DFT results

RPBE + dilute-defect thermodynamics predicts that Al4Ca [I4/mmm] (0.2 at.% excess Ca) (remark: the same calculation in r2SCAN missed its lab check on diffusion in compounds; a lower path may exist) has an effective Ea of diffusion by the Ca vacancy mechanism at 300 °C, basal plane, sum of formation and migration energies of 4.42 eV, an Arrhenius activation energy of D⊥c for the Al antisite-vacancy pair at 300 °C, including defect formation and migration of 5.84 eV, a Q2V,eff (⟂ c, 300 °C), E_f,2V + Em,2V of 3.65 eV and an effective activation energy of diffusion perpendicular to the c axis at 300 °C, Ca interstitial mechanism, formation and migration included of 3.36 eV.